GGA-PBEsol gives BaSrCd2F8 [No. 8] an average electronic part of the relative permittivity of 2.493 and a long-wavelength index of refraction (isotropic average) of 1.579. r²SCAN predicts that K2HfF4BrCl [No. 8] has an average electronic part of the relative permittivity of 2.370 and a long-wavelength index of refraction (isotropic average) of 1.540. GGA-PBEsol gives KTlS3 [No. 36] (remark: doubtful) an average electronic part of the relative permittivity of 7.757 and a long-wavelength index of refraction (isotropic average) of 2.785. r²SCAN gives CsHS [No. 11] an average electronic part of the relative permittivity of 2.689 and a long-wavelength index of refraction (isotropic average) of 1.640. AK13 gives MgCu2HfTe4 [No. 121] (remark: doubtful) an average electronic part of the relative permittivity of 7.808 and a long-wavelength index of refraction (isotropic average) of 2.794. GGA-PBEsol predicts that BeZn4Se3Te2 [No. 44] (-1.5% strain applied along the [010] axis) (remark: doubtful) has an average electronic part of the relative permittivity of 7.865 and a long-wavelength index of refraction (isotropic average) of 2.804. GGA-PBEsol gives CuAlCl4 [C2] (remark: doubtful: it relaxed to a cell whose proportions differ from the given one's by over 8%) an average electronic part of the relative permittivity of 3.110 and a long-wavelength index of refraction (isotropic average) of 1.764. r2SCAN+D3(BJ)-ATM predicts that Rb6OTe2 [Fm-3m] (on the lattice of Cs6OTe2) has an average electronic part of the relative permittivity of 3.765, a long-wavelength index of refraction (isotropic average) of 1.940 and an optical birefringence (extraordinary minus ordinary) of 0.000. AK13 gives CaAg2Se2 [No. 164] (keeping the SrAg2Se2 lattice) an average electronic part of the relative permittivity of 6.014 and a long-wavelength index of refraction (isotropic average) of 2.452. GGA-PBEsol predicts that SrCaMgAsSb [No. 36] (remark: doubtful) has an average electronic part of the relative permittivity of 9.844, a directionally averaged lattice thermal conductivity κL at 300 K of 2.348 W m-1 K-1, a directionally averaged lattice thermal conductivity at 300 K without isotope scattering of 2.365 W m-1 K-1 and a long-wavelength index of refraction (isotropic average) of 3.138. GGA-PBEsol gives SrLaAuSTe2 [No. 63] (remark: doubtful) an average electronic part of the relative permittivity of 10.32 and a long-wavelength index of refraction (isotropic average) of 3.213. GGA-PBEsol predicts that SbTeS [No. 12] (remark: doubtful) has an average electronic part of the relative permittivity of 17.52 and a long-wavelength index of refraction (isotropic average) of 4.186. r²SCAN predicts that TaBiO5 [P4/n] (remark: doubtful) has an average electronic part of the relative permittivity of 6.253 and a long-wavelength index of refraction (isotropic average) of 2.501. GGA-PBEsol predicts that SrSnN2 [No. 122] (remark: doubtful) has an average electronic part of the relative permittivity of 6.578 and a long-wavelength index of refraction (isotropic average) of 2.565. GGA-PBEsol predicts that Sr2AlBiO6 [No. 87] (remark: doubtful) has an average electronic part of the relative permittivity of 5.149 and a long-wavelength index of refraction (isotropic average) of 2.269. r²SCAN predicts that Hf2SiGeO8 [No. 119] has an average electronic part of the relative permittivity of 3.836, a long-wavelength index of refraction (isotropic average) of 1.959 and an optical birefringence (extraordinary minus ordinary) of 0.078. r²SCAN predicts that Sr2La2Ag2Se5S [C2/m] has an average electronic part of the relative permittivity of 6.514 and a long-wavelength index of refraction (isotropic average) of 2.552. r2SCAN+D3(BJ)-ATM gives K2Ca2BiAs [No. 99] ((001) biaxial strain, ε∥ = +1.5%, ε⊥ = 0) an average electronic part of the relative permittivity of 5.777 and a long-wavelength index of refraction (isotropic average) of 2.404. EV93 predicts that LiLa2C3O9F [No. 187] has an average electronic part of the relative permittivity of 3.114, a long-wavelength index of refraction (isotropic average) of 1.765 and an optical birefringence (extraordinary minus ordinary) of -0.187. GGA-PBEsol predicts that MgZn2CdS2Se2 [No. 6] has an average electronic part of the relative permittivity of 6.159 and a long-wavelength index of refraction (isotropic average) of 2.482. GGA-PBEsol predicts that K3Ag3BiP [R3m] (remark: doubtful) has an average electronic part of the relative permittivity of 9.004 and a long-wavelength index of refraction (isotropic average) of 3.001. GGA-PBEsol gives SrCa3TeS3 [No. 38] an average electronic part of the relative permittivity of 5.635 and a long-wavelength index of refraction (isotropic average) of 2.374. GGA-PBEsol gives Cs2SrF4 [No. 139] an average electronic part of the relative permittivity of 2.286, a long-wavelength index of refraction (isotropic average) of 1.512, an optical birefringence (extraordinary minus ordinary) of 0.019 and a lowest zone-center optical phonon frequency (negative if imaginary) of -34.34 1/cm. GGA-PBEsol gives ZnCdTi4O10 [No. 38] an average electronic part of the relative permittivity of 4.171 and a long-wavelength index of refraction (isotropic average) of 2.042. GGA-PBEsol gives MgBi4O8 [No. 2] (remark: doubtful) an average electronic part of the relative permittivity of 8.047 and a long-wavelength index of refraction (isotropic average) of 2.837. r2SCAN+D3(BJ)-ATM gives BaSrAsBr [R3m] an average electronic part of the relative permittivity of 5.290 and a long-wavelength index of refraction (isotropic average) of 2.300. GGA-PBEsol predicts that MgZnS2 [No. 33] has an average electronic part of the relative permittivity of 4.984 and a long-wavelength index of refraction (isotropic average) of 2.232. GGA-PBEsol predicts that MgAs2 [No. 98] (remark: doubtful) has an average electronic part of the relative permittivity of 11.96, a directionally averaged lattice thermal conductivity κL at 300 K of 4.224 W m-1 K-1, a lattice thermal conductivity κ⊥ (normal to c) at 300 K of 3.529 W m-1 K-1, a c-axis κ_lat at 300 K of 5.614 W m-1 K-1, a directionally averaged lattice thermal conductivity at 300 K without isotope scattering of 4.248 W m-1 K-1 and a long-wavelength index of refraction (isotropic average) of 3.458. r²SCAN gives HfSn3O8 [No. 121] an average electronic part of the relative permittivity of 4.671, a long-wavelength index of refraction (isotropic average) of 2.161 and an optical birefringence (extraordinary minus ordinary) of -0.069. GGA-PBEsol predicts that FrAu3S2 [No. 12] has an average electronic part of the relative permittivity of 5.931 and a long-wavelength index of refraction (isotropic average) of 2.435. r²SCAN gives Na2BaSiTe4 [No. 121] (keeping the Na2BaSiSe4 lattice) (remark: doubtful) an average electronic part of the relative permittivity of 6.457 and a long-wavelength index of refraction (isotropic average) of 2.541. GGA-PBEsol gives Mg3Cd3Se2Te4 [No. 156] ((0001) plane strained biaxially by +1%) (remark: doubtful) an average electronic part of the relative permittivity of 6.799 and a long-wavelength index of refraction (isotropic average) of 2.608.